Relaxed structures from a DFT study of interstitial H near the interface of HfO2 on In-terminated InAs(001)

They can include metastable forms and reference structures, such as a clean host or a free molecule. Learned potentials proposed many of the starting structures, and made any amorphous part.

A periodic cell (As40H3Hf42In48O95, charge -1), relaxed in r2SCAN:
228
Lattice="12.2171 0 0 0 12.2171 0 -0.5656 0.4822 28.2393" pbc="T T T"
O 0.831 0.733 0.023
In 12.005 2.763 0.226
In 5.893 3.265 0.209
In 8.622 6.888 0.406
In 9.278 11.913 0.467
In 2.851 0.143 0.675
In 2.75 6.529 0.765
As 10.665 7.968 1.615
As 1.196 4.63 1.704
As 7.369 4.907 1.706
As 7.343 10.79 1.791
As 10.362 1.628 1.862
As 4.554 1.681 1.921
As 4.525 8.036 1.865
As 1.318 10.715 2.007
In 2.886 3.25 3.247
In 11.908 6.231 3.209
In 8.848 3.309 3.276
In 9.022 9.297 3.251
In 5.96 0.115 3.436
In 12.007 0.139 3.36
In 5.898 6.346 3.367
In 2.891 9.295 3.5
As 1.351 1.72 4.809
As 10.441 4.745 4.827
As 4.339 4.793 4.839
As 1.27 7.693 4.832
As 7.442 1.732 4.887
As 7.486 7.837 4.856
As 10.444 10.854 4.868
As 4.414 10.859 4.977
In 12.028 3.229 6.34
In 12.004 9.294 6.343
In 2.833 0.202 6.394
In 8.964 0.185 6.409
In 5.865 3.253 6.368
In 2.808 6.259 6.416
In 8.959 6.288 6.386
In 5.96 9.323 6.445
As 4.335 1.745 7.92
As 10.523 1.702 7.896
As 1.267 4.767 7.95
As 7.39 4.791 7.887
As 4.37 7.795 7.909
As 10.492 7.795 7.918
As 1.333 10.819 7.87
As 7.481 10.856 7.97
In 8.991 3.293 9.348
In 5.87 0.177 9.394
In 12.01 12.317 9.402
In 2.81 3.26 9.472
In 5.883 6.299 9.465
In 12.007 6.33 9.518
In 2.847 9.311 9.453
In 9 9.292 9.509
As 7.443 1.759 10.796
As 1.253 1.688 10.915
As 4.416 10.818 10.941
As 4.296 4.848 10.997
As 10.407 4.823 10.982
As 7.434 7.764 11.031
As 10.65 10.715 11.006
As 1.307 7.87 11.071
In 8.967 12.331 12.159
In 5.966 3.322 12.323
In 11.918 3.228 12.421
In 2.821 12.359 12.353
In 2.777 6.344 12.637
In 5.921 9.302 12.561
In 9.027 6.383 12.67
In -0.115 9.286 12.87
As 4.429 1.724 13.665
As 10.257 1.683 13.768
As 7.598 10.897 13.82
As 1.209 4.674 14.039
As 7.33 4.758 14.082
As 4.294 7.944 14.18
As 1.549 11.03 14.201
As 10.375 7.882 14.375
In 5.921 12.404 15.115
In 3.031 3.215 15.238
In -0.29 0.422 15.295
In 8.564 2.884 15.436
In 11.502 5.762 15.496
In 5.604 6.108 15.52
In 3.254 9.725 15.949
O 10.184 4.233 16.041
In 9.108 10.328 15.957
O 11.211 10.768 15.99
O 3.923 4.917 16.079
O 5.16 10.814 16.235
O 6.597 1.677 16.452
O 2.59 1.73 16.562
H 8.965 12.065 16.6
O -0.266 1.892 16.865
H 8.228 9.175 16.894
O 9.212 2.102 17.251
O 1.613 9.233 17.303
O 10.997 8.292 17.646
O 11.799 5.395 17.713
O 5.633 6.324 17.669
O 8.441 6.509 17.695
Hf -0.251 10.044 17.716
Hf 10.724 3.339 17.794
O 4.153 9.021 17.811
Hf 1.4 1.663 18.047
Hf 3.876 5.283 18.093
Hf 5.677 10.348 18.2
Hf 5.824 1.799 18.279
O 4.674 3.346 18.319
O 0.824 11.905 18.299
Hf 10.245 6.725 18.545
O 10.135 10.841 18.548
O 4.888 12.274 18.506
Hf 9.049 0.513 18.597
O 2.28 3.933 18.561
O 7.502 11.373 18.561
O 2.306 6.542 18.715
Hf 7.089 6.8 19.026
O 6.905 8.872 19.033
Hf 2.597 8.663 19.086
O 0.12 3.102 19.197
O 9.774 4.589 19.201
O 7.525 1.941 19.307
Hf 0.772 5.167 19.449
O 10.048 2.07 19.596
O 2.596 1.282 19.67
O 0.498 9.59 19.678
Hf 8.657 9.994 19.717
O 2.929 10.575 19.759
O 9.031 7.788 19.886
O 11.764 6.847 20.03
O 7.259 5.042 20.096
O 4.37 5.105 20.067
Hf 3.441 3.21 20.244
O 4.354 7.906 20.195
Hf 8.474 3.434 20.292
O 5.346 10.458 20.267
Hf 1.236 11.473 20.382
O 5.023 1.897 20.454
Hf 4.241 12.124 20.472
O 9.06 11.857 20.629
O 11.772 12.528 20.576
O 2.144 4.919 20.998
Hf 11.531 2.369 21.067
O 1.856 7.855 21.139
O 10.239 9.544 21.244
Hf -0.041 8.415 21.285
O -0.284 4.523 21.399
Hf 3.474 6.505 21.422
O 6.892 7.304 21.467
Hf 5.63 8.904 21.501
O 7.686 9.791 21.72
O 1.252 2.526 21.79
O 2.647 12.162 21.828
O 5.797 12.351 21.921
O 9.717 3.228 21.964
O 6.982 3.266 22.037
Hf 8.885 7.982 22.02
Hf 10.56 11.533 22.031
O 8.885 5.881 22.075
O 0.409 10.447 22.173
O 3.722 2.938 22.302
Hf 6.923 5.291 22.308
O 5.021 5.614 22.516
Hf 5.499 1.975 22.599
O 11.202 1.182 22.7
O 10.86 7.461 22.672
Hf 10.57 5.105 22.797
O 4.238 8.053 22.786
Hf 1.425 4.46 22.881
Hf 2.306 1.451 23.202
O 5.586 10.098 23.244
Hf 7.141 11.416 23.176
O 2.748 5.867 23.325
O 9.007 12.298 23.307
O 0.093 5.638 23.827
Hf 9.811 1.954 23.932
O 8.602 8.078 23.991
O 10.816 10.655 24.031
O 4.063 1.053 24.098
O 6.683 1.068 24.106
O 11.072 3.523 24.119
O 1.861 3.146 24.323
O 6.865 5.351 24.342
Hf 0.696 10.594 24.348
O 1.026 0.423 24.358
Hf 4.55 6.139 24.427
Hf 4.253 9.252 24.555
O 9.834 5.747 24.682
O 0.377 8.592 24.7
O 2.723 10.564 24.723
Hf 10.586 7.829 24.815
O 8.383 3.034 24.885
O 7.783 10.562 24.975
O 5.763 7.822 25.079
O 3.197 7.64 25.262
O 4.147 4.525 25.415
O 10.611 0.965 25.498
Hf 11.588 4.814 25.704
Hf 7.475 8.605 25.72
Hf 9.637 11.214 25.686
Hf 8.254 4.887 25.869
Hf 7.004 1.836 25.953
O 5.053 10.448 26.041
Hf 3.912 12.255 25.985
Hf 1.354 7.377 26.097
O 9.727 9.144 26.063
O 1.383 5.343 26.173
Hf 0.312 1.016 26.272
Hf 2.539 3.67 26.282
O 11.536 6.818 26.256
O 0.145 11.118 26.303
O 2.414 1.434 26.532
O 0.264 3.131 26.56
O 8.103 6.775 26.607
O 8.219 0.505 26.66
O 5.271 1.272 26.688
O 6.906 3.659 26.967
O 10.035 4.343 26.964
H 2.894 6.72 27.417
O 1.017 8.463 27.739
O 6.93 8.917 27.666
O 10.067 11.187 27.704
O 3.498 11.483 27.846
O 3.369 4.073 27.983
In -0.414 10.018 28.172
In 5.172 10.112 28.208

A periodic cell (As40H3Hf42In48O95, charge -1), relaxed in r2SCAN:
228
Lattice="12.2171 0 0 0 12.2171 0 -0.5656 0.4822 28.2393" pbc="T T T"
O 0.83 0.731 0.019
In 12.001 2.763 0.23
In 5.892 3.261 0.209
In 8.618 6.888 0.401
In 9.268 11.912 0.475
In 2.847 0.141 0.678
In 2.746 6.527 0.762
As 10.664 7.961 1.613
As 1.195 4.628 1.706
As 7.368 4.904 1.705
As 7.339 10.781 1.797
As 10.36 1.625 1.865
As 4.553 1.677 1.921
As 4.524 8.032 1.862
As 1.316 10.711 2.011
In 2.886 3.245 3.249
In 11.905 6.227 3.212
In 8.845 3.305 3.28
In 9.023 9.287 3.253
In 5.956 0.111 3.439
In 12.001 0.133 3.366
In 5.894 6.34 3.368
In 2.891 9.289 3.502
As 1.348 1.715 4.809
As 10.438 4.74 4.83
As 4.339 4.786 4.843
As 1.27 7.686 4.835
As 7.441 1.724 4.892
As 7.485 7.827 4.858
As 10.442 10.842 4.873
As 4.413 10.852 4.981
In 12.026 3.225 6.342
In 2.825 0.192 6.395
In 8.954 0.166 6.416
In 5.862 3.243 6.376
In 2.803 6.249 6.422
In 8.953 6.274 6.393
In 5.966 9.318 6.446
In 12.011 9.289 6.351
As 4.322 1.737 7.919
As 10.53 1.681 7.886
As 7.395 4.77 7.901
As 4.375 7.786 7.902
As 10.491 7.786 7.917
As 1.339 10.81 7.884
As 1.262 4.759 7.961
As 7.47 10.848 7.989
In 8.989 3.244 9.349
In 5.832 0.162 9.408
In 12.015 12.318 9.411
In 2.799 3.243 9.483
In 5.88 6.29 9.462
In 11.996 6.325 9.526
In 2.87 9.302 9.461
In 9.013 9.285 9.514
As 7.425 1.726 10.799
As 1.274 1.656 10.943
As 4.291 4.84 10.993
As 10.422 4.765 10.976
As 7.41 7.784 11.024
As 10.639 10.736 11.012
As 4.397 10.816 10.986
As 1.312 7.87 11.063
In 8.887 12.266 12.205
In 5.946 3.295 12.314
In 11.946 3.186 12.447
In 2.783 12.311 12.457
In 8.927 6.271 12.58
In 2.797 6.359 12.631
In 5.968 9.366 12.608
In 0.034 9.451 12.83
As 4.499 1.647 13.681
As 10.149 1.734 13.728
As 1.288 4.622 14.023
As 7.757 10.748 13.964
As 7.257 4.781 14.09
As 10.609 7.657 14.084
As 4.274 7.989 14.169
As 1.405 11.183 14.362
In 6.046 12.33 15.107
In 3.107 3.16 15.233
In 8.526 2.96 15.451
In 11.624 5.68 15.514
In 5.543 6.158 15.525
In 11.228 0.344 15.59
In 9.464 9.215 15.817
In 3.199 9.77 15.93
O 11.197 10.479 15.929
O 10.196 4.269 16.031
O 3.921 4.899 16.089
O 5.149 10.805 16.21
O 6.596 1.643 16.453
O 2.543 1.744 16.572
H 9.677 12.344 16.729
H 8.102 9.223 16.856
O 11.835 1.891 16.951
O 9.064 2.307 17.344
O 1.594 9.159 17.323
O 10.889 8.253 17.528
O 11.804 5.407 17.716
O 5.612 6.327 17.683
O 8.422 6.507 17.702
Hf -0.241 10.019 17.731
Hf 10.69 3.397 17.816
O 4.144 9.058 17.802
Hf 1.344 1.646 18.027
Hf 3.882 5.237 18.109
Hf 5.696 10.361 18.153
O 0.781 11.86 18.247
Hf 5.84 1.78 18.28
O 4.664 3.308 18.311
O 7.555 11.407 18.444
O 4.889 12.265 18.503
Hf 9.088 0.548 18.592
O 2.268 3.919 18.58
Hf 10.219 6.7 18.574
O 10.163 10.777 18.561
O 2.326 6.524 18.733
Hf 7.064 6.818 19.031
O 6.935 8.892 18.971
Hf 2.614 8.647 19.079
O 0.106 3.13 19.209
O 9.789 4.642 19.258
O 7.506 1.909 19.373
Hf 0.776 5.176 19.461
O 2.533 1.219 19.648
O 10.044 2.102 19.613
O 0.491 9.581 19.682
Hf 8.669 10.017 19.69
O 2.924 10.554 19.779
O 9.036 7.806 19.883
O 11.769 6.876 20.014
O 4.359 5.05 20.088
O 7.254 5.052 20.093
O 4.386 7.882 20.183
O 5.373 10.449 20.238
Hf 3.386 3.176 20.268
Hf 8.456 3.433 20.302
Hf 1.24 11.491 20.368
O 4.972 1.877 20.463
Hf 4.243 12.097 20.466
O 9.074 11.869 20.59
O 11.776 12.551 20.55
O 2.134 4.935 21.01
Hf 11.539 2.393 21.067
O 1.866 7.856 21.142
Hf -0.028 8.427 21.296
O 10.24 9.557 21.253
O -0.282 4.535 21.414
Hf 3.48 6.501 21.416
O 6.896 7.321 21.449
Hf 5.63 8.914 21.504
O 7.687 9.807 21.72
O 1.291 2.544 21.752
O 2.651 12.167 21.829
O 5.8 12.344 21.915
O 9.711 3.239 21.971
O 6.974 3.274 22.029
Hf 8.887 8.006 22.015
Hf 10.564 11.547 22.014
O 8.879 5.899 22.08
O 0.414 10.468 22.163
O 3.726 2.957 22.324
Hf 6.925 5.301 22.304
O 5.029 5.646 22.518
Hf 5.493 1.971 22.591
O 11.228 1.195 22.695
O 10.859 7.466 22.668
Hf 10.564 5.121 22.8
O 4.224 8.076 22.776
Hf 1.425 4.476 22.893
Hf 2.308 1.457 23.2
O 5.589 10.105 23.249
Hf 7.147 11.421 23.175
O 2.755 5.873 23.329
O 9.005 12.326 23.255
O 0.091 5.656 23.833
Hf 9.815 1.963 23.916
O 8.604 8.088 23.99
O 10.813 10.677 24.018
O 4.061 1.05 24.092
O 6.684 1.074 24.101
O 11.077 3.534 24.115
O 1.847 3.147 24.323
O 6.864 5.349 24.34
Hf 0.689 10.604 24.344
O 1.033 0.428 24.363
Hf 4.552 6.144 24.433
Hf 4.249 9.259 24.551
O 9.831 5.752 24.684
O 0.374 8.599 24.692
O 2.716 10.566 24.73
Hf 10.586 7.831 24.814
O 8.391 3.035 24.885
O 7.802 10.577 24.972
O 5.765 7.829 25.071
O 3.2 7.643 25.262
O 4.145 4.528 25.415
O 10.609 0.973 25.488
Hf 11.585 4.818 25.707
Hf 7.476 8.617 25.715
Hf 9.656 11.222 25.702
Hf 8.25 4.889 25.869
Hf 7.01 1.836 25.95
O 5.055 10.453 26.039
Hf 3.91 12.258 25.985
Hf 1.353 7.381 26.092
O 9.737 9.149 26.063
O 1.381 5.345 26.171
Hf 0.311 1.026 26.269
Hf 2.539 3.673 26.283
O 11.536 6.824 26.258
O 0.114 11.123 26.294
O 2.414 1.44 26.53
O 0.259 3.135 26.564
O 8.099 6.781 26.6
O 8.225 0.508 26.664
O 5.274 1.273 26.683
O 6.905 3.659 26.963
O 10.032 4.349 26.967
H 2.888 6.719 27.413
O 1.018 8.467 27.733
O 6.931 8.923 27.661
O 10.064 11.186 27.719
O 3.495 11.484 27.843
O 3.369 4.075 27.983
In -0.417 10.015 28.176
In 5.17 10.112 28.206

A periodic cell (As40H3Hf42In48O95, charge +1), relaxed in r2SCAN:
228
Lattice="12.2171 0 0 0 12.2171 0 -0.5656 0.4822 28.2393" pbc="T T T"
O 0.878 0.719 0.028
In 5.894 3.262 0.233
In 12.047 2.751 0.26
In 8.62 6.889 0.406
In 9.278 11.899 0.482
In 2.854 0.098 0.74
In 2.762 6.514 0.763
As 10.668 7.952 1.616
As 1.213 4.622 1.717
As 7.381 4.898 1.709
As 7.346 10.771 1.798
As 10.374 1.613 1.86
As 4.56 1.665 1.931
As 4.535 8.023 1.859
As 1.306 10.677 2.039
In 11.907 6.213 3.212
In 2.895 3.232 3.259
In 8.857 3.291 3.276
In 9.027 9.273 3.255
In 5.97 0.099 3.443
In 12.001 0.123 3.377
In 5.902 6.329 3.367
In 2.904 9.263 3.511
As 1.358 1.698 4.813
As 10.447 4.721 4.83
As 4.349 4.774 4.844
As 1.277 7.662 4.835
As 7.455 1.712 4.892
As 7.492 7.811 4.859
As 10.444 10.827 4.875
As 4.425 10.837 4.978
In 12.033 3.204 6.335
In 12.015 9.269 6.333
In 2.84 0.175 6.389
In 8.961 0.151 6.412
In 5.871 3.228 6.365
In 2.808 6.228 6.417
In 8.954 6.249 6.383
In 5.972 9.299 6.438
As 4.34 1.717 7.919
As 10.535 1.664 7.887
As 7.394 4.753 7.902
As 4.383 7.764 7.899
As 10.498 7.762 7.901
As 1.35 10.784 7.868
As 1.272 4.733 7.957
As 7.476 10.828 7.985
In 8.988 3.227 9.336
In 2.879 9.285 9.437
In -0.187 12.289 9.378
In 5.855 12.363 9.399
In 2.817 3.224 9.467
In 5.874 6.264 9.457
In 11.996 6.296 9.496
In 9.005 9.243 9.482
As 7.45 1.697 10.809
As 1.266 1.642 10.919
As 4.299 4.808 11.006
As 10.406 4.769 10.961
As 1.338 7.82 11.038
As 7.416 7.752 11.021
As 10.648 10.688 10.976
As 4.401 10.801 10.973
In 8.957 12.253 12.172
In 5.982 3.285 12.31
In 11.914 3.17 12.388
In 2.806 12.333 12.4
In 8.911 6.242 12.592
In 2.778 6.304 12.632
In 5.953 9.324 12.562
In -0.005 9.348 12.743
As 4.487 1.663 13.677
As 10.217 1.662 13.749
As 7.696 10.798 13.913
As 1.23 4.576 14.016
As 7.323 4.676 14.13
As 10.594 7.624 14.134
As 4.32 7.915 14.143
As 1.501 11.029 14.278
In 6.005 12.37 15.128
In 3.085 3.17 15.232
In 11.797 0.402 15.34
In 8.522 2.737 15.493
In 11.529 5.538 15.519
In 5.586 6.073 15.504
In 9.353 9.39 15.574
In 3.317 9.676 15.893
O 10.074 4.142 16.127
O 3.891 4.914 16.077
O 10.972 10.796 16.119
O 5.165 10.819 16.228
O 6.676 1.689 16.481
O 2.72 1.721 16.615
O -0.175 1.984 16.8
H 8.353 9.367 16.989
O 9.392 1.734 17.207
O 1.66 9.159 17.25
H 10.017 10.961 17.502
O 8.432 6.569 17.635
O 10.962 8.365 17.601
O 11.779 5.381 17.692
O 5.607 6.325 17.655
Hf -0.068 10.02 17.66
Hf 10.697 3.243 17.832
O 4.17 9.026 17.804
Hf 1.44 1.687 18.015
Hf 3.851 5.285 18.091
Hf 5.651 10.384 18.189
O 0.831 11.9 18.223
Hf 5.778 1.838 18.282
O 4.642 3.364 18.292
Hf 10.237 6.747 18.498
O 10.098 11.006 18.487
O 7.504 11.41 18.515
O 4.874 12.298 18.508
O 2.247 3.921 18.574
O 2.287 6.543 18.709
Hf 8.922 0.64 18.853
Hf 7.074 6.827 18.977
O 6.894 8.907 19.001
Hf 2.641 8.65 19.102
O 0.087 3.093 19.198
O 9.74 4.634 19.155
O 7.489 2.102 19.308
Hf 0.745 5.172 19.448
O 0.471 9.62 19.622
O 2.556 1.252 19.678
O 9.993 2.174 19.677
Hf 8.581 9.976 19.729
O 2.915 10.578 19.75
O 9.003 7.808 19.845
O 11.746 6.876 19.98
O 4.33 5.09 20.074
O 7.208 5.122 20.078
O 4.359 7.901 20.182
Hf 3.395 3.222 20.28
O 5.342 10.473 20.262
O 4.996 1.916 20.439
Hf 8.463 3.582 20.353
Hf 1.238 11.522 20.364
Hf 4.235 12.136 20.486
O 11.754 12.557 20.533
O 9.06 11.854 20.65
O 2.11 4.956 21.006
Hf 11.549 2.395 21.101
O 1.848 7.89 21.1
O 10.234 9.562 21.169
Hf -0.057 8.441 21.252
O -0.301 4.541 21.389
Hf 3.456 6.518 21.431
O 6.889 7.339 21.513
Hf 5.617 8.923 21.516
O 7.688 9.804 21.66
O 1.281 2.554 21.77
O 2.642 12.172 21.831
O 5.817 12.384 21.907
O 6.962 3.331 22.043
O 9.717 3.253 22.008
O 8.886 5.861 22.009
Hf 8.889 7.979 22.004
O 0.396 10.469 22.133
Hf 10.59 11.534 22.057
O 3.729 2.968 22.313
Hf 6.902 5.347 22.369
O 4.999 5.656 22.526
Hf 5.501 2 22.605
O 10.861 7.478 22.635
O 11.225 1.183 22.699
Hf 10.56 5.112 22.812
O 4.202 8.101 22.77
Hf 1.411 4.491 22.9
Hf 2.312 1.468 23.222
O 5.608 10.115 23.241
Hf 7.144 11.458 23.213
O 2.729 5.9 23.331
O 9.015 12.322 23.278
O 0.078 5.668 23.83
Hf 9.826 1.967 23.947
O 8.607 8.088 23.961
O 10.821 10.664 24.01
O 4.078 1.066 24.079
O 6.69 1.085 24.11
O 11.105 3.526 24.119
O 1.021 0.429 24.349
O 1.855 3.164 24.319
O 6.849 5.37 24.367
Hf 0.705 10.602 24.362
Hf 4.529 6.159 24.452
Hf 4.257 9.275 24.557
O 9.823 5.752 24.67
O 0.378 8.597 24.688
O 2.727 10.585 24.723
Hf 10.595 7.835 24.804
O 8.393 3.041 24.887
O 7.802 10.578 24.975
O 5.765 7.839 25.059
O 3.199 7.664 25.267
O 4.136 4.535 25.413
O 10.624 0.966 25.499
Hf 11.582 4.819 25.718
Hf 7.48 8.612 25.718
Hf 9.66 11.222 25.711
Hf 8.263 4.888 25.904
Hf 7.021 1.844 25.973
O 9.733 9.145 26.044
O 5.062 10.463 26.038
Hf 3.917 12.271 25.997
Hf 1.351 7.38 26.099
O 1.374 5.344 26.171
Hf 0.333 1.022 26.282
Hf 2.539 3.673 26.294
O 11.53 6.827 26.251
O 0.13 11.114 26.29
O 2.421 1.454 26.483
O 0.256 3.131 26.573
O 8.108 6.787 26.597
O 8.236 0.504 26.665
O 5.282 1.282 26.687
O 6.918 3.659 26.98
O 10.026 4.36 26.965
H 2.888 6.714 27.404
O 1.02 8.459 27.737
O 6.932 8.92 27.653
O 10.075 11.176 27.715
O 3.495 11.493 27.841
O 3.376 4.077 27.985
In -0.41 10.002 28.191
In 5.174 10.111 28.21

A periodic cell (As40H3Hf42In48O95, net moment 1 μB), relaxed in r2SCAN:
228
Lattice="12.2171 0 0 0 12.2171 0 -0.5656 0.4822 28.2393" pbc="T T T"
O 0.882 0.741 0.044
In 12.039 2.763 0.247
In 5.899 3.261 0.212
In 8.619 6.888 0.411
In 9.292 11.906 0.448
In 2.862 0.11 0.736
In 2.765 6.522 0.759
As 10.669 7.965 1.605
As 1.211 4.631 1.707
As 7.375 4.899 1.704
As 10.37 1.619 1.845
As 7.358 10.788 1.779
As 4.568 1.675 1.927
As 4.534 8.03 1.859
As 1.306 10.685 2.027
In 2.894 3.24 3.246
In 11.906 6.224 3.2
In 9.025 9.287 3.241
In 8.857 3.295 3.263
In 5.977 0.103 3.432
In 12 0.131 3.358
In 5.899 6.334 3.361
In 2.898 9.269 3.503
As 1.353 1.706 4.798
As 10.445 4.729 4.816
As 4.344 4.781 4.835
As 1.273 7.668 4.827
As 7.489 7.822 4.844
As 7.46 1.716 4.88
As 10.443 10.839 4.862
As 4.425 10.841 4.965
In 5.869 3.228 6.345
In 12.033 3.215 6.326
In 12 9.27 6.321
In 2.835 0.179 6.371
In 8.967 0.163 6.405
In 2.803 6.234 6.412
In 8.95 6.261 6.368
In 5.967 9.303 6.432
As 1.343 10.782 7.844
As 4.335 1.722 7.892
As 10.536 1.679 7.882
As 7.386 4.762 7.876
As 4.378 7.767 7.893
As 10.488 7.765 7.895
As 1.266 4.743 7.954
As 7.482 10.833 7.967
In 8.993 3.261 9.321
In 2.857 9.281 9.427
In -0.178 12.295 9.363
In 5.85 12.368 9.364
In 2.823 3.235 9.454
In 5.871 6.261 9.451
In 11.984 6.298 9.503
In 8.997 9.245 9.48
As 7.423 1.737 10.766
As 1.284 1.641 10.896
As 4.413 10.787 10.929
As 4.289 4.818 11.006
As 10.39 4.78 10.983
As 1.32 7.824 11.044
As 7.395 7.759 11.016
As 10.644 10.704 10.962
In 8.827 12.189 12.082
In 5.978 3.305 12.321
In 2.864 12.353 12.346
In 11.879 3.108 12.39
In 2.754 6.299 12.649
In 8.914 6.292 12.605
In 5.886 9.285 12.577
In -0.028 9.357 12.758
As 4.509 1.665 13.683
As 7.67 10.708 13.879
As 9.988 1.377 13.974
As 1.217 4.54 14.013
As 7.318 4.722 14.126
As 10.584 7.66 14.17
As 4.236 7.938 14.187
As 1.562 11.044 14.211
H 9.385 12.456 14.873
In 6.037 12.338 15.105
In 3.097 3.168 15.238
In -0.228 0.433 15.365
In 11.535 5.546 15.515
In 5.578 6.121 15.498
In 8.449 2.807 15.57
In 9.457 9.437 15.734
In 3.25 9.733 15.96
O 11.131 10.795 16.03
O 10.071 4.161 16.133
O 3.915 4.91 16.076
O 5.171 10.822 16.234
O 6.667 1.7 16.453
O 2.692 1.712 16.604
O -0.15 2.023 16.808
H 8.211 9.415 16.925
O 9.39 1.769 17.233
O 1.58 9.271 17.32
O 10.884 8.376 17.57
O 11.79 5.388 17.695
O 5.616 6.349 17.656
O 8.431 6.56 17.657
Hf -0.254 10.13 17.745
Hf 10.704 3.257 17.841
O 4.142 9.068 17.824
Hf 1.455 1.726 18.049
Hf 3.87 5.3 18.083
Hf 5.691 10.385 18.186
Hf 5.84 1.826 18.294
O 4.691 3.367 18.308
O 0.79 11.964 18.283
Hf 10.237 6.738 18.505
O 7.532 11.43 18.542
O 4.901 12.302 18.504
O 2.276 3.928 18.562
O 10.123 10.924 18.609
O 2.299 6.554 18.703
Hf 9.084 0.525 18.818
Hf 7.077 6.827 19.002
O 6.924 8.907 18.997
Hf 2.586 8.691 19.092
O 0.106 3.114 19.216
O 9.746 4.621 19.162
O 7.549 2.049 19.297
Hf 0.766 5.183 19.45
O 2.598 1.298 19.69
O 10.032 2.149 19.671
O 0.469 9.634 19.684
Hf 8.649 9.984 19.725
O 2.903 10.607 19.763
O 9.03 7.799 19.866
O 11.761 6.888 19.974
O 4.361 5.123 20.06
O 7.232 5.095 20.082
O 4.35 7.923 20.186
Hf 3.463 3.237 20.254
Hf 8.467 3.526 20.339
O 5.341 10.471 20.25
O 5.041 1.915 20.438
Hf 1.227 11.521 20.407
Hf 4.239 12.14 20.472
O 11.735 12.547 20.575
O 9.004 11.87 20.754
O 2.138 4.937 20.998
Hf 11.541 2.4 21.117
O 1.846 7.879 21.117
O 10.23 9.558 21.237
Hf -0.052 8.438 21.277
O -0.29 4.561 21.396
Hf 3.465 6.53 21.42
O 6.885 7.326 21.473
Hf 5.619 8.924 21.504
O 7.68 9.787 21.697
O 1.248 2.548 21.816
O 2.649 12.187 21.837
O 5.813 12.369 21.902
O 6.974 3.312 22.037
O 9.726 3.257 22.006
O 8.882 5.872 22.042
Hf 8.881 7.979 22.014
Hf 10.578 11.533 22.09
O 0.406 10.475 22.171
O 3.736 2.952 22.293
Hf 6.906 5.33 22.34
O 5.003 5.642 22.519
Hf 5.511 1.986 22.6
O 11.201 1.187 22.718
O 10.86 7.465 22.65
Hf 10.564 5.12 22.815
O 4.223 8.088 22.777
Hf 1.419 4.492 22.893
Hf 2.322 1.477 23.228
O 5.594 10.129 23.235
Hf 7.163 11.431 23.153
O 2.736 5.903 23.325
O 9.042 12.284 23.416
O 0.089 5.667 23.838
Hf 9.843 1.97 23.985
O 8.608 8.079 23.976
O 10.845 10.641 24.045
O 4.089 1.075 24.092
O 6.702 1.083 24.086
O 11.112 3.534 24.129
O 1.883 3.181 24.323
O 1.024 0.442 24.353
O 6.859 5.37 24.351
Hf 4.535 6.163 24.438
Hf 0.73 10.609 24.375
Hf 4.271 9.278 24.557
O 9.833 5.758 24.681
O 0.391 8.602 24.692
O 2.75 10.6 24.717
Hf 10.598 7.847 24.808
O 8.391 3.05 24.882
O 7.767 10.556 24.957
O 5.769 7.837 25.062
O 3.202 7.671 25.262
O 4.143 4.552 25.423
O 10.642 0.973 25.532
Hf 11.591 4.83 25.72
Hf 7.482 8.607 25.722
Hf 9.618 11.226 25.657
Hf 7.009 1.845 25.944
Hf 8.261 4.894 25.889
O 9.717 9.154 26.044
O 5.062 10.459 26.05
Hf 3.921 12.271 25.996
Hf 1.359 7.388 26.098
O 1.38 5.356 26.183
Hf 0.346 1.019 26.298
Hf 2.542 3.683 26.296
O 11.534 6.84 26.255
O 0.218 11.123 26.32
O 2.433 1.46 26.497
O 8.222 0.51 26.639
O 0.272 3.14 26.572
O 8.106 6.78 26.608
O 5.284 1.285 26.691
O 6.913 3.661 26.965
O 10.034 4.357 26.965
H 2.903 6.729 27.405
O 1.024 8.465 27.74
O 6.931 8.917 27.661
O 10.085 11.195 27.671
O 3.502 11.498 27.848
O 3.378 4.086 27.992
In -0.407 10.02 28.169
In 5.177 10.113 28.211
